Calculated properties

CaGeN2 (space group Pna21); DFT (LDA); net spin moment 0.00 μB per atom
Sr2SiP4 (space group I-42d, No. 122); DFT-r2SCAN; net spin moment 0.00 μB per atom